Relaxed structures from a DFT study of S on As's site at the Al core of the 30° Shockley partial in AlAs (F-43m)

They can include metastable forms and reference structures, such as a clean host or a free molecule. Learned potentials proposed many of the starting structures, and made any amorphous part.

The defect in the dipole's cell (Al288As287S, charge -1), relaxed in r2SCAN:
576
Lattice="21.4726 -19.6914 0.9582 20.3661 19.6914 -0.876 0 0 16.0645" pbc="T T T"
As 12.511 9.42 -0.381
Al 14.844 10.238 -0.263
Al 28.776 10.253 -0.306
As 17.216 6.143 -0.21
As 24.189 6.137 -0.174
Al 19.539 6.953 -0.175
Al 26.499 6.958 -0.227
As 19.517 9.413 -0.186
As 26.471 9.411 -0.229
Al 21.839 10.23 -0.179
As 14.869 12.712 -0.24
Al 17.21 13.509 -0.156
Al 24.165 13.515 -0.168
Al 24.255 3.682 -0.119
As 21.845 12.689 -0.14
As 17.269 15.971 -0.063
As 24.195 15.972 -0.088
Al 15.184 0.4 0.022
Al 22.076 0.403 0.023
Al 19.607 16.806 -0.037
As 12.924 -0.44 0.059
Al 26.906 -2.86 0.225
Al 12.98 -2.896 0.259
As 29.339 -6.953 0.383
As 31.685 -3.605 0.378
Al 10.745 -6.252 0.469
Al 31.665 -6.092 0.478
As 10.738 -3.843 0.475
As 8.409 -7.002 0.605
Al 6.143 -2.871 0.738
Al 34.03 -2.824 0.835
As 6.213 -0.408 0.919
Al 3.958 0.427 0.972
As 41.23 -0.42 1.067
Al 38.943 0.42 1.13
As 34.182 -0.374 1.185
As 4.237 2.883 1.217
Al 6.608 3.665 1.295
As 6.655 6.138 1.38
Al 34.536 3.753 1.484
As 34.589 6.196 1.514
Al 9.002 6.925 1.546
As 32.231 3.024 1.642
Al 11.343 10.259 1.606
As 11.429 2.809 1.655
As 13.703 6.135 1.702
Al 29.956 7.011 1.66
As 29.943 9.452 1.68
Al 13.748 3.665 1.774
Al 27.72 3.688 1.832
As 20.71 6.137 1.841
As 27.664 6.146 1.773
Al 16.031 6.955 1.782
Al 23.025 6.953 1.834
As 16.018 9.422 1.758
As 22.996 9.409 1.826
Al 18.349 10.23 1.818
Al 25.312 10.228 1.788
As 25.306 12.679 1.825
As 30.075 -0.432 1.926
As 18.461 2.865 1.883
As 25.421 2.861 1.893
Al 20.774 3.679 1.899
As 18.365 12.693 1.854
Al 20.692 13.513 1.875
Al 23.067 16.81 1.942
As 9.536 -0.6 2.034
As 23.263 -0.419 2.035
Al 11.716 0.37 2.031
Al 18.613 0.409 2.033
Al 25.565 0.406 2.002
As 20.74 15.974 1.962
As 16.322 -0.415 2.062
As 18.747 -16.813 2.21
Al 21.071 -15.984 2.175
Al 21.14 -6.146 2.248
As 21.082 -3.689 2.175
Al 16.431 -2.871 2.193
Al 23.396 -2.874 2.18
As 21.141 -13.524 2.25
Al 16.53 -12.684 2.31
Al 23.469 -12.706 2.26
As 16.534 -10.233 2.331
As 23.491 -10.244 2.284
Al 18.847 -9.417 2.285
Al 25.82 -9.433 2.329
As 18.825 -6.962 2.264
As 25.811 -6.971 2.296
Al 14.183 -6.157 2.336
As 14.139 -3.705 2.274
As 28.095 -3.691 2.272
Al 30.413 -2.834 2.314
Al 32.196 0.677 2.304
Al 28.137 -6.151 2.367
As 30.494 -10.28 2.464
Al 11.901 -9.451 2.457
As 11.891 -7.016 2.477
As 32.837 -6.948 2.514
Al 9.566 -2.965 2.463
Al 7.251 -6.19 2.631
Al 35.178 -6.16 2.725
As 7.257 -3.752 2.706
As 35.234 -3.695 2.814
Al 37.59 -2.886 2.911
Al 7.519 0.384 2.913
As 2.814 -0.416 2.969
Al 0.532 0.421 3.026
As 37.796 -0.43 3.116
Al 35.503 0.383 3.201
As 7.804 2.83 3.304
As 35.659 2.856 3.445
Al 33.434 7.003 3.544
Al 10.181 3.583 3.6
As 10.178 6.077 3.583
As 12.512 9.417 3.637
Al 31.136 3.833 3.684
As 31.104 6.261 3.667
Al 12.506 6.935 3.687
Al 28.784 10.25 3.707
As 14.953 2.857 3.818
As 28.886 2.862 3.828
As 17.213 6.142 3.805
As 24.194 6.138 3.84
Al 19.537 6.952 3.842
Al 26.503 6.965 3.786
As 19.516 9.413 3.828
As 26.475 9.417 3.786
Al 14.845 10.233 3.758
Al 21.839 10.232 3.837
As 14.868 12.702 3.785
Al 24.168 13.517 3.848
As 21.949 2.86 3.917
Al 17.272 3.679 3.872
Al 24.253 3.681 3.894
As 21.847 12.691 3.873
Al 17.204 13.511 3.865
As 24.207 15.976 3.926
As 19.795 -0.415 4.045
As 26.689 -0.421 4.046
Al 15.127 0.401 4.048
Al 22.092 0.404 4.031
Al 28.986 0.386 3.97
As 17.258 15.973 3.959
Al 19.595 16.806 3.983
As 12.836 -0.434 4.102
As 22.213 -16.809 4.175
Al 17.597 -15.989 4.234
Al 24.554 -15.986 4.187
As 17.605 -3.692 4.203
As 24.575 -3.697 4.211
Al 19.908 -2.87 4.173
Al 26.893 -2.869 4.247
As 17.669 -13.527 4.302
As 24.626 -13.522 4.269
Al 19.987 -12.703 4.266
Al 26.967 -12.718 4.336
As 20.003 -10.243 4.291
As 26.995 -10.246 4.349
Al 22.324 -9.426 4.288
As 15.354 -6.969 4.335
As 22.308 -6.966 4.265
Al 24.63 -6.155 4.29
Al 17.66 -6.146 4.273
Al 12.964 -2.887 4.277
As 13.071 -10.251 4.443
Al 15.375 -9.419 4.35
Al 29.331 -9.432 4.45
As 29.343 -6.951 4.397
As 31.702 -3.592 4.384
Al 10.721 -6.183 4.486
Al 31.67 -6.085 4.487
As 10.685 -3.739 4.492
As 8.407 -6.998 4.62
Al 6.166 -2.883 4.75
Al 34.075 -2.854 4.828
As 6.306 -0.42 4.902
Al 32.276 0.668 4.893
Al 4.019 0.418 4.972
As 41.205 -0.42 5.1
Al 38.916 0.416 5.164
As 4.247 2.878 5.228
As 34.412 -0.444 5.251
Al 6.614 3.667 5.302
As 6.658 6.139 5.391
Al 34.562 3.757 5.477
As 34.597 6.199 5.53
Al 9.005 6.925 5.561
Al 11.343 10.261 5.621
As 11.411 2.804 5.675
As 32.277 2.996 5.658
As 13.699 6.127 5.72
Al 29.952 7.022 5.696
As 29.942 9.46 5.706
Al 13.74 3.655 5.794
Al 27.71 3.694 5.819
As 27.661 6.151 5.788
Al 16.028 6.949 5.8
Al 23.027 6.952 5.848
As 16.018 9.416 5.777
As 22.997 9.408 5.84
Al 18.349 10.226 5.834
Al 25.313 10.226 5.805
As 25.304 12.677 5.842
As 18.464 2.865 5.898
As 25.413 2.861 5.908
Al 20.777 3.679 5.915
As 20.711 6.137 5.855
As 18.368 12.689 5.868
Al 20.694 13.512 5.89
As 30.275 -0.362 5.966
Al 18.623 0.409 6.036
Al 25.531 0.405 6.036
As 20.744 15.973 5.972
Al 23.07 16.813 5.953
As 16.334 -0.418 6.053
As 23.239 -0.423 6.062
Al 11.642 0.369 6.098
As 18.738 -16.814 6.228
Al 21.062 -15.984 6.193
As 21.078 -3.691 6.195
Al 16.433 -2.873 6.202
Al 23.391 -2.876 6.199
As 21.139 -13.523 6.267
Al 16.535 -12.682 6.324
Al 23.467 -12.702 6.277
As 23.493 -10.239 6.3
Al 18.848 -9.416 6.303
Al 25.823 -9.427 6.346
As 18.824 -6.962 6.284
As 25.82 -6.962 6.312
Al 14.185 -6.16 6.346
Al 21.138 -6.147 6.266
As 14.14 -3.708 6.278
As 28.12 -3.669 6.283
Al 30.443 -2.794 6.315
As 16.536 -10.231 6.35
Al 28.148 -6.136 6.38
As 30.495 -10.281 6.48
Al 11.902 -9.454 6.461
As 11.892 -7.018 6.463
As 32.834 -6.946 6.529
Al 9.56 -2.974 6.564
Al 7.25 -6.195 6.651
Al 35.176 -6.164 6.749
As 7.249 -3.757 6.735
As 35.227 -3.699 6.851
Al 37.58 -2.883 6.936
As 9.584 -0.591 6.895
As 2.832 -0.413 6.961
Al 0.547 0.421 7.028
Al 7.418 0.404 6.975
As 37.764 -0.424 7.173
Al 35.479 0.438 7.287
As 7.784 2.844 7.323
As 35.659 2.891 7.474
Al 10.173 3.581 7.623
As 10.174 6.077 7.601
Al 33.433 6.995 7.558
Al 31.117 3.757 7.671
As 31.117 6.204 7.677
Al 12.503 6.935 7.704
As 12.511 9.42 7.653
Al 28.777 10.251 7.727
As 14.961 2.856 7.833
As 28.851 2.889 7.835
As 17.216 6.143 7.822
Al 26.5 6.956 7.805
As 19.517 9.413 7.844
As 26.471 9.41 7.803
Al 14.846 10.23 7.777
As 14.874 12.702 7.805
Al 29.029 0.444 7.919
As 21.95 2.859 7.936
Al 17.275 3.682 7.887
Al 24.257 3.681 7.913
As 24.19 6.136 7.858
Al 19.539 6.953 7.857
Al 21.839 10.23 7.852
As 21.845 12.689 7.89
Al 17.212 13.505 7.88
Al 24.164 13.515 7.863
As 24.195 15.972 7.942
As 26.734 -0.411 8.037
As 17.274 15.967 7.967
Al 19.61 16.805 7.998
As 12.923 -0.44 8.091
As 19.778 -0.414 8.069
Al 15.184 0.4 8.053
Al 22.078 0.403 8.057
As 22.216 -16.809 8.188
Al 24.558 -15.986 8.199
As 17.597 -3.691 8.221
As 24.585 -3.69 8.225
Al 19.901 -2.87 8.19
Al 17.604 -15.983 8.255
As 17.672 -13.523 8.32
As 24.627 -13.523 8.282
Al 19.989 -12.7 8.283
As 20.007 -10.241 8.307
Al 22.327 -9.423 8.305
As 22.313 -6.963 8.28
Al 17.654 -6.146 8.29
Al 24.636 -6.149 8.305
Al 12.979 -2.896 8.29
Al 26.905 -2.861 8.254
Al 26.969 -12.722 8.351
As 26.996 -10.25 8.365
Al 15.369 -9.422 8.367
As 15.346 -6.97 8.353
As 29.34 -6.951 8.413
As 31.686 -3.597 8.401
As 13.061 -10.25 8.46
Al 29.33 -9.432 8.464
Al 10.745 -6.252 8.5
Al 31.666 -6.086 8.502
As 10.738 -3.843 8.506
As 8.409 -7.004 8.638
Al 6.143 -2.871 8.768
Al 34.039 -2.839 8.844
As 6.213 -0.408 8.95
Al 3.957 0.428 9.003
As 41.236 -0.422 9.116
Al 38.949 0.415 9.17
As 4.237 2.884 9.248
As 34.224 -0.394 9.258
Al 6.609 3.667 9.326
As 6.656 6.141 9.412
Al 34.54 3.741 9.511
As 34.591 6.186 9.552
Al 9.004 6.928 9.578
Al 11.345 10.263 9.638
As 11.43 2.809 9.688
As 32.235 3.01 9.677
As 13.704 6.134 9.734
Al 29.957 7.008 9.697
As 29.944 9.45 9.716
Al 13.748 3.664 9.806
As 27.665 6.146 9.808
Al 16.032 6.951 9.817
As 16.022 9.417 9.796
Al 25.312 10.228 9.819
As 18.461 2.865 9.915
As 25.422 2.861 9.928
Al 20.774 3.679 9.931
Al 27.72 3.69 9.864
As 20.709 6.137 9.872
Al 23.025 6.953 9.865
As 22.996 9.409 9.857
Al 18.352 10.226 9.851
As 18.37 12.689 9.887
As 25.306 12.679 9.856
Al 20.697 13.511 9.908
As 30.092 -0.411 9.966
Al 25.568 0.407 10.04
As 20.745 15.97 9.994
Al 23.072 16.81 9.974
As 9.535 -0.6 10.056
As 16.321 -0.416 10.094
As 23.265 -0.419 10.071
Al 11.715 0.37 10.062
Al 18.612 0.409 10.065
As 18.747 -16.817 10.245
Al 21.071 -15.985 10.21
As 21.083 -3.689 10.208
Al 16.431 -2.871 10.225
Al 23.396 -2.874 10.213
As 21.141 -13.524 10.283
Al 16.531 -12.688 10.34
Al 23.469 -12.705 10.293
As 23.492 -10.242 10.316
Al 18.847 -9.418 10.318
As 18.825 -6.963 10.297
As 25.815 -6.967 10.329
Al 21.14 -6.146 10.28
As 14.138 -3.705 10.306
As 28.102 -3.685 10.304
Al 30.417 -2.817 10.331
Al 32.242 0.655 10.311
As 16.534 -10.236 10.365
Al 25.822 -9.431 10.361
Al 14.182 -6.157 10.368
Al 28.142 -6.146 10.397
As 30.496 -10.276 10.496
Al 11.9 -9.452 10.488
As 11.89 -7.016 10.509
As 32.84 -6.938 10.544
Al 9.565 -2.963 10.493
Al 7.251 -6.189 10.662
As 7.256 -3.751 10.737
Al 35.181 -6.16 10.765
As 35.246 -3.677 10.845
Al 37.612 -2.897 10.944
Al 7.521 0.385 10.942
As 2.823 -0.417 11.005
Al 0.545 0.422 11.063
As 37.79 -0.439 11.177
Al 35.51 0.379 11.231
As 7.804 2.831 11.336
As 35.649 2.837 11.496
Al 10.182 3.584 11.632
As 10.179 6.079 11.615
Al 33.433 7.005 11.572
Al 31.142 3.821 11.717
As 31.108 6.25 11.705
Al 12.507 6.936 11.719
As 12.513 9.42 11.668
Al 28.783 10.253 11.739
As 17.214 6.139 11.839
Al 26.501 6.966 11.818
As 26.474 9.418 11.818
Al 14.846 10.233 11.793
As 14.871 12.707 11.821
As 14.953 2.856 11.85
As 21.948 2.86 11.949
As 28.888 2.865 11.865
Al 17.272 3.677 11.905
Al 24.252 3.682 11.927
As 24.192 6.139 11.872
Al 19.538 6.951 11.874
As 19.518 9.411 11.861
Al 21.84 10.23 11.869
As 21.85 12.69 11.906
Al 17.212 13.504 11.899
Al 24.17 13.516 11.88
Al 28.996 0.391 12.011
As 17.269 15.966 11.994
As 24.21 15.975 11.959
Al 19.606 16.802 12.017
As 12.834 -0.434 12.134
As 19.793 -0.415 12.078
As 26.701 -0.42 12.086
Al 15.125 0.4 12.08
Al 22.089 0.405 12.063
As 22.219 -16.808 12.208
Al 24.559 -15.983 12.22
As 17.605 -3.692 12.235
As 24.579 -3.695 12.244
Al 19.908 -2.871 12.205
Al 17.601 -16.001 12.27
As 17.664 -13.537 12.334
As 24.629 -13.519 12.301
Al 19.985 -12.708 12.298
As 20.002 -10.246 12.323
Al 22.324 -9.427 12.32
As 22.309 -6.967 12.297
Al 24.632 -6.154 12.322
Al 17.659 -6.146 12.305
Al 12.963 -2.887 12.309
Al 26.897 -2.868 12.279
Al 26.97 -12.713 12.369
As 27.001 -10.24 12.381
Al 15.375 -9.42 12.381
As 15.353 -6.97 12.367
As 29.353 -6.935 12.429
As 31.711 -3.557 12.42
As 13.07 -10.25 12.475
Al 29.337 -9.423 12.482
Al 10.719 -6.181 12.518
Al 31.685 -6.074 12.52
As 10.683 -3.736 12.524
As 8.406 -6.996 12.652
Al 6.168 -2.883 12.783
Al 34.083 -2.871 12.852
As 6.313 -0.42 12.934
Al 32.311 0.653 12.9
Al 4.029 0.419 13.005
As 41.213 -0.424 13.135
Al 38.932 0.424 13.199
S 34.438 -0.434 13.268
As 4.251 2.879 13.26
Al 6.617 3.669 13.334
As 6.66 6.142 13.423
Al 34.559 3.776 13.511
As 34.595 6.21 13.562
Al 9.007 6.928 13.593
As 11.411 2.804 13.707
As 32.292 2.967 13.698
Al 29.948 7.023 13.726
As 29.94 9.461 13.736
Al 11.346 10.263 13.652
Al 13.739 3.655 13.826
As 13.699 6.127 13.752
As 27.658 6.152 13.82
Al 16.029 6.947 13.832
As 16.02 9.415 13.809
Al 25.312 10.227 13.837
As 18.464 2.865 13.931
As 25.411 2.863 13.939
Al 20.776 3.679 13.948
Al 27.707 3.696 13.855
As 20.711 6.136 13.888
Al 23.026 6.952 13.88
As 22.997 9.408 13.874
Al 18.351 10.224 13.867
As 18.371 12.686 13.903
As 25.305 12.678 13.875
Al 20.698 13.51 13.923
As 30.32 -0.363 14.005
As 20.749 15.97 14.007
Al 23.074 16.812 13.986
As 16.333 -0.418 14.085
As 23.238 -0.422 14.093
Al 11.641 0.369 14.132
Al 18.621 0.409 14.068
Al 25.529 0.407 14.069
Al 21.073 -15.981 14.225
As 21.079 -3.691 14.227
Al 16.432 -2.873 14.234
Al 23.391 -2.876 14.231
As 18.747 -16.812 14.262
As 21.141 -13.521 14.299
Al 23.469 -12.7 14.309
As 23.495 -10.237 14.332
Al 18.848 -9.417 14.335
As 18.824 -6.962 14.315
As 25.823 -6.959 14.344
Al 21.138 -6.147 14.298
As 14.139 -3.708 14.31
As 28.125 -3.665 14.317
Al 16.538 -12.681 14.356
As 16.535 -10.231 14.382
Al 25.826 -9.425 14.378
Al 14.185 -6.159 14.378
Al 28.153 -6.134 14.415
Al 30.447 -2.798 14.369
As 30.497 -10.276 14.512
Al 11.899 -9.451 14.491
As 11.891 -7.015 14.494
As 32.835 -6.939 14.563
Al 9.561 -2.972 14.598
Al 7.25 -6.194 14.684
Al 35.171 -6.144 14.771
As 7.25 -3.756 14.769
As 35.221 -3.655 14.883
As 9.586 -0.591 14.941
Al 37.592 -2.884 14.965
As 2.84 -0.414 14.991
Al 7.42 0.404 15.009
Al 0.558 0.422 15.058
As 37.735 -0.421 15.179
Al 35.465 0.451 15.337
As 7.784 2.844 15.356
As 35.654 2.895 15.497
As 10.175 6.077 15.633
Al 33.428 7.003 15.592
Al 10.173 3.581 15.655
Al 31.115 3.756 15.706
As 31.115 6.203 15.701
Al 12.504 6.936 15.735
As 14.961 2.856 15.865
As 28.851 2.886 15.865
Al 17.275 3.682 15.919
Al 29.037 0.442 15.954
As 21.949 2.859 15.968
As 19.776 -0.415 16.1
As 26.738 -0.41 16.061
As 22.221 -16.808 16.22
Al 24.562 -15.986 16.231
Al 19.901 -2.87 16.222
Al 17.611 -15.982 16.287
As 24.628 -13.522 16.314
Al 19.989 -12.701 16.316
As 20.006 -10.241 16.339
Al 22.327 -9.423 16.337
As 22.313 -6.963 16.312
Al 17.654 -6.146 16.322
Al 24.636 -6.149 16.337
As 17.597 -3.691 16.252
As 24.586 -3.689 16.256
As 17.67 -13.523 16.352
Al 26.97 -12.722 16.383
As 26.996 -10.25 16.397
Al 15.369 -9.421 16.399
As 15.346 -6.969 16.384
As 13.059 -10.244 16.49
Al 29.33 -9.434 16.498
